First-principles data

| formula | symmetry | functional | result |
|---|---|---|---|
| AgGeSb | P6₃mc, No. 186 | MACE-MPA-0 (machine-learned potential) | shear modulus (Hill average) 8.00 GPa; Young's modulus (Hill average) 22.62 GPa; elastic constant C11 52.39 GPa; elastic constant C12 36.23 GPa; elastic constant C13 41.69 GPa; elastic constant C33 49.98 GPa |
| Hg₂Cd₆Se₅Te₃ | P3m1, No. 156 | DFT (PBEsol) | shear modulus (Hill average) 13.78 GPa; Young's modulus (Hill average) 37.65 GPa; elastic constant C11 66.23 GPa; elastic constant C12 40.26 GPa; elastic constant C13 33.01 GPa; elastic constant C33 76.08 GPa |
| potassium tantalum niobium oxide K₂TaNbO₆ | Cm, No. 8 | DFT (PBEsol) | shear modulus (Hill average) 81.51 GPa; Young's modulus (Hill average) 209.4 GPa; Poisson's ratio (Hill average) 0.285; longitudinal speed of sound in a polycrystal 6.813 km/s; transverse speed of sound in a polycrystal 3.738 km/s |
| SnGe₂O₆ | P-31m, No. 162 | SevenNet-l3i5 (machine-learned potential) | shear modulus (Hill average) 104.7 GPa; Young's modulus (Hill average) 263.8 GPa; elastic constant C11 336.1 GPa; elastic constant C12 127.1 GPa; elastic constant C13 111.9 GPa; elastic constant C33 281.4 GPa |
| yttrium scandium aluminum nitride Y₃Sc₂AlN₆ | P4/mmm, No. 123 | DFT (PBEsol) | shear modulus (Hill average) 137.4 GPa; Young's modulus (Hill average) 330.6 GPa; elastic constant C11 367.0 GPa; elastic constant C12 85.85 GPa; elastic constant C13 97.94 GPa; elastic constant C33 368.8 GPa |
| KInS2 | R3m | PET-OMAD-S (machine-learned potential) | shear modulus (Hill average) 23.47 GPa; Young's modulus (Hill average) 60.15 GPa; elastic constant C11 80.82 GPa; elastic constant C12 35.79 GPa; elastic constant C13 24.08 GPa; elastic constant C33 83.97 GPa |
| AlGa₃P₃N | Pm, No. 6 | MACE-MPA-0 (machine-learned potential) | shear modulus (Hill average) 42.38 GPa; Young's modulus (Hill average) 108.0 GPa; highest zone-centre vibration of the computed cell 441.2 cm⁻¹; energy of mixing from Ga3AlP4 and Ga3AlN4 in the Pm structure 118.5 meV/atom; Poisson's ratio (Hill average) 0.274; Vickers hardness (empirical estimate) 6.400 GPa |
| BaCaAu₂Bi₂ intermetallic | P-3m1, No. 164 | DFT (PBEsol) | shear modulus (Hill average) 23.81 GPa; Young's modulus (Hill average) 61.07 GPa; elastic constant C11 116.0 GPa; elastic constant C12 57.77 GPa; elastic constant C13 23.24 GPa; elastic constant C33 45.40 GPa |
| La₂AuNi₂ intermetallic | Immm, No. 71 | PET-OMat-S (machine-learned potential) | shear modulus (Hill average) 14.47 GPa; Young's modulus (Hill average) 40.63 GPa; Poisson's ratio (Hill average) 0.404; longitudinal speed of sound in a polycrystal 3.115 km/s; transverse speed of sound in a polycrystal 1.252 km/s; elastic Debye temperature 152.3 K |
| Ru₅IrNi₃ intermetallic | P31m, No. 157 | PET-OMat-S (machine-learned potential) | shear modulus (Hill average) 133.2 GPa; Young's modulus (Hill average) 340.0 GPa; elastic constant C11 478.3 GPa; elastic constant C12 175.1 GPa; elastic constant C13 126.1 GPa; elastic constant C33 472.7 GPa |
| TiZrSi₂O₈ | Immm, No. 71 | DFT (PBEsol) | shear modulus (Hill average) 135.7 GPa; Young's modulus (Hill average) 344.5 GPa; Poisson's ratio (Hill average) 0.270; longitudinal speed of sound in a polycrystal 9.668 km/s; transverse speed of sound in a polycrystal 5.428 km/s |
| Y₂ScZn₃ intermetallic | P4/mmm, No. 123 | PET-OMAD-S (machine-learned potential) | shear modulus (Hill average) 32.81 GPa; Young's modulus (Hill average) 84.03 GPa; elastic constant C11 86.84 GPa; elastic constant C12 50.97 GPa; elastic constant C13 51.79 GPa; elastic constant C33 92.26 GPa |
| Cd₄SrSe₂S₃ | Immm, No. 71 | PET-OMAD-S (machine-learned potential) | shear modulus (Hill average) 29.94 GPa; Young's modulus (Hill average) 78.07 GPa; Poisson's ratio (Hill average) 0.304; longitudinal speed of sound in a polycrystal 4.223 km/s; transverse speed of sound in a polycrystal 2.242 km/s; elastic Debye temperature 266.0 K |
| barium zirconium nitride BaZrN₂ | I-42d, No. 122 | PET-MAD-S 1.6 (machine-learned potential) | shear modulus (Hill average) 26.10 GPa; Young's modulus (Hill average) 71.13 GPa; elastic constant C11 184.5 GPa; elastic constant C12 64.27 GPa; elastic constant C13 73.42 GPa; elastic constant C33 76.28 GPa |
| Ta₂W₂Cu intermetallic | C2/m, No. 12 | PET-MAD-S 1.6 (machine-learned potential) | shear modulus (Hill average) 67.58 GPa; Young's modulus (Hill average) 181.4 GPa; Poisson's ratio (Hill average) 0.342; longitudinal speed of sound in a polycrystal 4.152 km/s; transverse speed of sound in a polycrystal 2.033 km/s; elastic Debye temperature 269.2 K |
| Lu2NiZnSi2 | Pmm2 | PET-OMat-S (machine-learned potential) | shear modulus (Hill average) 48.57 GPa; Young's modulus (Hill average) 123.0 GPa; Poisson's ratio (Hill average) 0.266; longitudinal speed of sound in a polycrystal 4.314 km/s; transverse speed of sound in a polycrystal 2.434 km/s; elastic Debye temperature 308.2 K |
| potassium lead selenide K₂Pb₂Se₃ | C2/m, No. 12 | DFT (PBEsol) | shear modulus (Hill average) 7.73 GPa; Young's modulus (Hill average) 20.50 GPa; Poisson's ratio (Hill average) 0.327; longitudinal speed of sound in a polycrystal 2.511 km/s; transverse speed of sound in a polycrystal 1.274 km/s |
| Ti4V4C3N | I4mm | MACE-MPA-0 (machine-learned potential) | shear modulus (Hill average) 128.8 GPa; Young's modulus (Hill average) 326.3 GPa; elastic constant C11 460.2 GPa; elastic constant C12 141.0 GPa; elastic constant C13 135.2 GPa; elastic constant C33 365.7 GPa |
| lithium tantalum niobium oxide LiTa₂NbO₈ | Cm, No. 8 | DFT (PBEsol) | shear modulus (Hill average) 50.55 GPa; Young's modulus (Hill average) 133.8 GPa; highest zone-centre vibration of the computed cell 949.8 cm⁻¹; energy of mixing from LiNb3O8 and LiTa3O8 in the Cm structure 7.554 meV/atom; Poisson's ratio (Hill average) 0.323; longitudinal speed of sound in a polycrystal 5.612 km/s |
| gold iridium sulfide AuIrS₂ | R-3m, No. 166 | PET-OMAD-S+D3(BJ) (machine-learned potential) | shear modulus (Hill average) 50.15 GPa; Young's modulus (Hill average) 132.5 GPa; elastic constant C11 163.2 GPa; elastic constant C12 60.98 GPa; elastic constant C13 105.4 GPa; elastic constant C33 347.4 GPa |
| Rh₄Ni intermetallic | I4/m, No. 87 | MACE-MPA-0 (machine-learned potential) | shear modulus (Hill average) 122.5 GPa; Young's modulus (Hill average) 318.8 GPa; elastic constant C11 401.7 GPa; elastic constant C12 185.4 GPa; elastic constant C13 209.6 GPa; elastic constant C33 384.7 GPa |
| Ta2W3C2N3 | P3m1 | PET-OMAD-S (machine-learned potential) | shear modulus (Hill average) 193.1 GPa; Young's modulus (Hill average) 488.3 GPa; elastic constant C11 586.7 GPa; elastic constant C12 205.5 GPa; elastic constant C13 204.3 GPa; elastic constant C33 716.2 GPa |
| Ga₃B₂NAs₄ | R3m, No. 160 | PET-MAD-S 1.6 (machine-learned potential) | shear modulus (Hill average) 69.07 GPa; Young's modulus (Hill average) 169.2 GPa; elastic constant C11 188.6 GPa; elastic constant C12 50.62 GPa; elastic constant C13 51.56 GPa; elastic constant C33 244.9 GPa |
| Al₅As₄Sb | I-4m2, No. 119 | DFT (PBEsol) | shear modulus (Hill average) 36.54 GPa; Young's modulus (Hill average) 92.93 GPa; elastic constant C11 124.2 GPa; elastic constant C12 28.50 GPa; elastic constant C13 51.23 GPa |